{"compound": "BaSrH3I", "space_group": "C2/m, No. 12", "method": "r2SCAN", "mean bond length between the I site and its 14 nearest neighbours [angstrom]": 3.717}